When an isolated pair of neutral Al and Nb atoms (lowest electronic state found, relative to the separate atoms) is calculated with scalar-relativistic LDA (remark: not checked against measurements), the potential energy of interaction with the atoms 0.5 Å apart is 1054.6 eV, the potential energy of interaction with the atoms 0.6 Å apart is 586.5 eV, the potential energy of interaction with the atoms 0.7 Å apart is 354.1 eV, the potential energy of interaction with the atoms 0.8 Å apart is 228.7 eV, the potential energy of interaction with the atoms 0.9 Å apart is 152.5 eV and the potential energy of interaction with the atoms 1 Å apart is 101.5 eV. When a full inhibitor layer of tris(dimethylamino)(methyl)silane (bound by SiMe(NMe2)3 + H* → SiC5H15N2* + C2H7N) on amorphous HfO<sub>2</sub> surface with an OH density of 6.7 nm⁻² (1.19 nm² cell, 1.7 molecules per nm²) is calculated with r2SCAN+rVV10 (remark: one patch of a glass that a learned potential made; this layer may not form), the mean Si–O bond distance between adsorbate and surface is 1.63 Å, the mean Bader charge of the largest adsorbed fragment of a molecule is 0.86 e and the Δμ per cell vs. the uninhibited surface (positive for positive end outward) is 0.36 e Å. When the gas-phase dissociative electron attachment e⁻ + InMe2(GeH3) → InMe2⁻ + GeH3 is calculated with ωB97M-V//ωB97X-D3(BJ) (remark: not checked against measurements), the thermochemical reaction threshold ΔE(0 K) is 1.38 eV. When SrTiO<sub>3</sub> (Pm-3m) (cubic perovskite structure, in shear on (110) along [001], other stresses relaxed) is calculated with r²SCAN (remark: in r2SCAN the structure is unstable, or nearly so, even before it's strained), the volumetric strain at a shear strain of 42% is 7.6 %, the volumetric strain at a shear strain of 45.5% is 9.5 %, the volumetric strain at a shear strain of 49% is 11.5 % and the volumetric strain at a shear strain of 52.5% is 13.6 %. When the reaction GeH4(g) + H* → GeH3* + H2(g) (exchange with a surface group; the molecule's Ge atom gives one of its own H atoms to the leaving group, and takes the surface's) at a surface Si atom on (2×1) phase of H-covered Si(001) (2.36 nm² cell) is calculated with HSE06-D3(BJ)//r2SCAN+rVV10 (remark: not checked against measurements), the activation energy from the adsorbed state is 2.16 eV, the ΔE<sub>TS</sub> with reactants at infinite separation as reference is 1.86 eV, the reverse barrier height with respect to the products in their adsorbed state is 2.32 eV and the effective energy barrier including the desorption step (largest climb from any state to any later state) is 2.16 eV. When an In atom (bonded to 5 O; to 6 O without the defect; 2.22 Å from the defect) at an O vacancy (charge +2; the missing O was bonded to 3 In and 1 Ga; nearest metals In at 2.2 Å, Ga at 2.2 Å, In at 2.4 Å, In at 2.9 Å and Zn at 3.5 Å) in amorphous InGaZnO<sub>4</sub> is calculated with LAK on r2SCAN geometries (remark: such values missed their lab check, which had only other elements; a learned potential made the glass), the C_Q (e²qQ/h) of ¹¹⁵In is 182 MHz. We ran RPBE on L10 TiGa (P4/mmm) (remark: not checked against measurements) and found that its aa component of the squared intraband plasma frequency, (ħω_p,aa)² is 25.7 eV² and its squared Drude plasma frequency (ħω_p)² along c is 17.5 eV². When an Al atom (bonded to 4 Cl) of intact adsorbed Al2Cl6 on α-cristobalite SiO<sub>2</sub>(101) with 4.9 Q³ silanols/nm² (coverage 0.61 per nm²) is calculated with PBEsol ΔSCF on r2SCAN+rVV10 geometries (remark: not checked against measurements; partly dissociated, with a bond stretched by over 18%; at best metastable, as a reacted form is lower), the Al 2p3/2 CLS relative to Al coordinated to 4 Cl in an isolated Al<sub>2</sub>Cl<sub>6</sub> molecule is -1.38 eV. When nitrogen adatom layer on the CoAl(110) surface exposing both aluminum and cobalt (0.91 nm² cell) is calculated with rev-vdW-DF2 (remark: the surface itself rearranges; lies above a mixture of thinner and denser layers in rev-vdW-DF2), the work function for an areal density of 8.8 adsorbates per nm² is 4.81 eV and the layer-averaged Bader charge of the adsorbates at a surface density of 8.8 nm⁻² is -1.77 e. When a pair made of a C-on-Si antisite defect and interstitial H (C<sub>Si</sub>–H<sub>i</sub>) in 4H-SiC (P6<sub>3</sub>mc) (in its lowest form at each charge) is calculated with DD-r2SCAN (remark: its two charges lie on unlike sites or axes; not checked against measurements), the donor level (+1/0) above E<sub>v</sub> is 1.52 eV, the pressure dependence of the (+1/0) level above E<sub>V</sub>, d(E<sub>T</sub> − E<sub>V</sub>)/dP is 5 meV/GPa and the pressure coefficient of the (+1/0) transition level relative to the conduction band, as depth below the CBM is -2 meV/GPa. When Si–N bond cleavage in the silicon nitride cluster model SiF<sub>3</sub>-N(SiH<sub>3</sub>)<sub>2</sub> by HF with H<sub>3</sub>PO<sub>4</sub> in aqueous solution (3 further explicit waters, etchant at 1 mol/L, its parts already together, an alternative to the lowest path found, associative path) is calculated with ωB97M-V/C-PCM//B3LYP-D4 (remark: this method missed its lab check; ωB97M-V's Si-N barriers are far below those from measured etch rates), the free energy of activation ΔG<sub>act</sub> (25 °C, max. rise from reactants or any prior minimum) is 61.5 kJ mol⁻¹. When polar orthorhombic HfO<sub>2</sub> (space group 29) with cation-site Er at 6.25% and compensating O vacancies on 1.56% of the O sublattice (stress-free, one quasi-random Hf30Er2O63 cell, uniform polarization reversal with the polar and spacer layers swapping roles) is calculated with HSE06 on r2SCAN+rVV10 geometries (remark: not checked against measurements; may be too low, as this method's own top may lie elsewhere; another path to the same state is lower), the energy barrier for polarization reversal is 53.7 meV per formula unit. We ran RPBE//rev-vdW-DF2 on an adlayer of hfac on Ir(211) (1.82 nm² cell, hfac: hexafluoroacetylacetonate) (remark: not checked against measurements; a forced packing, past saturation) and found that its average formation energy per adsorbate at a coverage of 3.3 nm⁻², relative to gas-phase H<sub>2</sub>O, CH<sub>4</sub>, HF and H<sub>2</sub> is 12.24 eV and its average formation energy per adsorbate at a coverage of 3.8 nm⁻², relative to gas-phase H<sub>2</sub>O, CH<sub>4</sub>, HF and H<sub>2</sub> is 13.09 eV. We ran LC-ωPBE-D3(BJ)/SMD//B3LYP-D4 on the aqueous cleavage of the Si-O bond of Si(OSi(OH)3)(OH)2-OSi(OH)3 (a cluster model of SiO2) by HF with H3O⁺ (3 further explicit waters, etchant at 1 mol/L, its parts already together, associative path) (remark: this method missed its lab check) and found that its Gibbs energy ΔG of the post-reactive complex relative to the reactants at infinite separation (25 °C) is 10.9 kJ mol⁻¹. When the gas-phase electron-impact dissociative ionization C<sub>2</sub>F<sub>3</sub>I + e⁻ → CF<sub>2</sub>⁺ + CFI + 2e⁻ (parent molecule: trifluoroiodoethylene) is calculated with B2GP-PLYP-D3(BJ)//ωB97X-D3(BJ) (remark: this method's mean absolute error is over its lab check's limit), the thermochemical reaction threshold ΔE(0 K) is 15.08 eV. We ran ωB97M-V//ωB97X-D3(BJ) on the gas-phase dissociative ionization e⁻ + TiCp2Cl2 → TiCpCl2 + Cp⁺ + 2 e⁻ (remark: not checked against measurements) and found that its thermochemical reaction threshold ΔE(0 K) is 10.47 eV. We ran transition-state theory on rev-vdW-DF2//r2SCAN+rVV10 on pentakis(dimethylamido)tantalum adsorbed on pristine W(110) (1.13 nm² cell) (remark: this method missed its lab check on desorption; the adsorbed molecule has a nearly broken bond) and found that its Arrhenius activation energy E<sub>a</sub>,des for desorption of the intact molecule, T = 250 °C is 2.09 eV, its log10 of the rate constant for non-dissociative desorption in s⁻¹ at 150 °C is -2.5, its log10 of the rate constant for non-dissociative desorption in s⁻¹ at 250 °C is 2.3, its log10 of the rate constant for non-dissociative desorption in s⁻¹ at 350 °C is 5.5 and its log10 of the rate constant for non-dissociative desorption in s⁻¹ at 450 °C is 7.8. We ran GGA-PBEsol on wurtzite GaN doped with 8.33% Nd on the cation sites (stress-free, one quasi-random Ga44Nd4N48 cell) (remark: not checked against measurements) and found that its longitudinal acoustic velocity along c (open circuit) is 7.21 km s⁻¹. When the aqueous cleavage of the Si-Si bond of Si(OH)3-SiH2CH3 (a cluster model of carbon-doped silicon) by OH⁻ (3 further explicit waters, etchant at 1 mol/L, associative path) is calculated with PBE0-D3(BJ)/SMD//B3LYP-D4 (remark: this method missed its lab check), the complexation free energy at 25 °C (reactant complex minus separated reactants) is -11.9 kJ mol⁻¹, the Gibbs free energy of the first transition state (Si-O bond formation) relative to the separated reactants at 25 °C is 39.3 kJ mol⁻¹, the ΔG(separated reactants → intermediate adduct) at 25 °C is 27.5 kJ mol⁻¹, the relative Gibbs free energy of transition state 2 at 25 °C (Si–Si bond cleavage and H transfer, separated reactants taken as zero) is 44.8 kJ mol⁻¹ and the Gibbs energy ΔG of the post-reactive complex relative to the reactants at infinite separation (25 °C) is -107.8 kJ mol⁻¹. We ran r2SCAN-D4/SMD//B3LYP-D4 on Ge–O bond cleavage in Ge(OH)<sub>3</sub>-OGe(OH)<sub>3</sub> (GeO<sub>2</sub> cluster model) by HF<sub>2</sub>⁻ and NH<sub>4</sub>⁺ in aqueous solution (3 further explicit waters, etchant at 1 mol/L, its parts already together, associative path) (remark: this method missed its lab check; the change with temperature is unreliable) and found that its per-bond log10 TST rate (rate in s⁻¹) for 1 M preassociated etchant at T = 80 °C is 8.8. When the reaction HF(g) → F(surface) + 1/2 H2(g) on initially bare Si0.5Ge0.5(100), with buckled dimers (p(2×2)), after adsorbing 6.5 F per nm² (1.23 nm² cell) is calculated with rev-vdW-DF2//r2SCAN+rVV10 (remark: r2SCAN+rVV10 missed its lab check on metals; a rebuilt layer, which a real surface needn't reach; one random arrangement of the alloy), the avg. reaction energy, zero to current coverage is -1.53 eV. When the gas-phase dissociation InCl2(StBu) → InCl2 + StBu is calculated with ωB97M-V//ωB97X-D3(BJ) (remark: not checked against measurements), the bond dissociation energy at 0 K is 2.93 eV. When dicarbonyl(methylcyclopentadienyl)(nitrosyl)molybdenum adsorbed on a full inhibitor layer of bis(dimethylamino)dimethylsilane (bound by SiMe2(NMe2)2 + H* → SiC4H12N* + C2H7N; 1.8 per nm²) on amorphous Al<sub>2</sub>O<sub>3</sub> surface with an OH density of 7.2 nm⁻² (1.11 nm² cell) is calculated with HSE06-D3(BJ)//r2SCAN+rVV10 (remark: not checked against measurements; one patch of a glass that a learned potential made; the slab has a lower form), the E<sub>ads</sub> of the molecule (negative = bound) is -0.67 eV. When the aqueous cleavage of the Ge-Si bond of Ge(SiH3)(OH)2-SiH3 (a cluster model of SiGe) by two HF (3 further explicit waters, etchant at 1 mol/L, its parts already together, an alternative to the lowest path found, associative path) is calculated with LC-ωPBE-D3(BJ)/SMD//B3LYP-D4 (remark: this method missed its lab check; ωB97M-V's barriers for Ge and SiGe are far above those from measured etch rates), the free energy of activation ΔG<sub>act</sub> (25 °C, max. rise from reactants or any prior minimum) is 164.3 kJ mol⁻¹.